Simulation summary

PdAl2 in Fm-3m, +3.6% biaxial strain in the (001) plane / optB88-vdW / calculated band gap 0.00 eV
KSnH in Ama2, -2% biaxial strain in the (001) plane / N12-SX / calculated band gap 0.92 eV
Na3TeF in Pm-3m, at 4 GPa / GW (G0W0 from LDA) / calculated band gap 4.38 eV
Pt4Cu3 in R3 / r2SCAN / calculated band gap 0.00 eV
cubic spinel Zn2GeO4 / HSE06 / calculated band gap 3.45 eV [expt.: Zn2GeO4 (R-3): band gap 4.68 eV]
CsRb2BiF6 in R3 / r2SCAN+D3(BJ)-ATM / calculated band gap 5.33 eV
Nb3Co2Al3 in P-62m, on the lattice of Nb3Co2In3 / LDA / calculated band gap 0.00 eV
SrGaAlS4 in P4/nbm / CAM-B3LYP / calculated band gap 6.62 eV
ordered In0.75Al0.25Bi in P-4m2 / PBEsol / calculated band gap 0.00 eV
K2NaInI4 in P2/m, +1.5% uniaxial strain along [010] / HSE06 / calculated band gap 3.48 eV
CsTlIn2I4 in P2/m, +1% uniaxial strain along [010], other dimensions held / HSE06 / calculated band gap 2.69 eV
BeCdGe2As4 in I-4, on the lattice of BeCdSi2As4 / HSE06 / calculated band gap 1.14 eV
KNaAl2Si2 in P4mm / HSEsol / calculated band gap 0.00 eV
Ga6PAs4Sb in P3m1 / HSE06 / calculated band gap 0.40 eV
YGeTe3 in P-31m / rVV10 / calculated band gap 0.45 eV
delafossite CuInO2 in R-3m, +2.4% shear strain between [0001] and [1-100] / HSE06 / calculated band gap 1.70 eV
ScGaAlN3 in I4mm, +1.6% uniaxial strain along [001], other dimensions held / PBEsol / calculated band gap 0.75 eV
Cs2NaIrF6 in Fm-3m / HSE06 / calculated band gap 4.43 eV
Li2AlBSe4 in I-4 / HSE06 / calculated band gap 3.47 eV
dhcp Pd, +1.6% uniaxial strain along [11-20], other dimensions held / LDA / calculated band gap 0.00 eV [expt.: unstrained Pd (Fm-3m): band gap 0 eV (a metal, no gap)]
Nb2Fe3Sn2 in R3m, on the lattice of Nb2Ru3Sn2 / HSE06 / calculated band gap 1.18 eV
FrAgCu2Se2 in C2/m, +1% biaxial strain in the (010) plane / TM / calculated band gap 1.46 eV
CsNaAg2Te2 in P-3m1 / r2SCAN+D3(BJ) / calculated band gap 1.10 eV
NaSnI3 in Cmc21 / HSE06 / calculated band gap 2.64 eV
TiRu3 in P63/mmc, on the lattice of MoRu3 / PBEsol / calculated band gap 0.00 eV
AgGaSe2 in P-4m2, +2.4% uniaxial strain along [110] / evGW0@r2SCAN / calculated band gap 0.82 eV [expt.: unstrained AgGaSe2 (chalcopyrite, I-42d): band gap 1.83 eV (300 K)]
InPbI2Br in Cm / r2SCAN+rVV10 / calculated band gap 1.74 eV
Cd2GeSe4 in I-42m, +1.6% biaxial strain in the (001) plane / CAM-B3LYP+SOC / calculated band gap 4.59 eV
MgPtPdSi in F-43m / LDA / calculated band gap 0.00 eV
BaRhAg2 in R-3m / HSE06 / calculated band gap 0.00 eV
ordered As2Se0.5S0.5 in P-1 / HSE06 / calculated band gap 0.61 eV
CrWF6 in R-3 / r2SCAN / calculated band gap 0.49 eV